MgYAg2 [P4/mmm] by r2SCAN → single-crystal elastic constant C33 104.1 GPa, single-crystal elastic constant C44 30.98 GPa, VRH Poisson's ratio 0.321, aggregate compressional wave velocity VP 4.001 km s⁻¹, S-wave velocity of the polycrystalline material 2.053 km s⁻¹, elastic-constant Debye temperature TD 247.8 K
SnSi3C2Ge2 [P3m1] by PBEsol → single-crystal elastic constant C33 264.0 GPa, single-crystal elastic constant C44 58.34 GPa, VRH Poisson's ratio 0.254, empirical-model Hv 9.319 GPa, aggregate compressional wave velocity VP 6.389 km s⁻¹, S-wave velocity of the polycrystalline material 3.669 km s⁻¹
Ti4SnC2Se [P-6m2] by PBEsol → single-crystal elastic constant C33 302.4 GPa, single-crystal elastic constant C44 122.5 GPa, VRH Poisson's ratio 0.215, aggregate compressional wave velocity VP 7.022 km s⁻¹, S-wave velocity of the polycrystalline material 4.231 km s⁻¹, elastic-constant Debye temperature TD 580.6 K
NbNi3 [P63/mmc] by r2SCAN → single-crystal elastic constant C33 399.0 GPa, single-crystal elastic constant C44 71.78 GPa, VRH Poisson's ratio 0.311, aggregate compressional wave velocity VP 6.262 km s⁻¹, S-wave velocity of the polycrystalline material 3.278 km s⁻¹, elastic-constant Debye temperature TD 476.4 K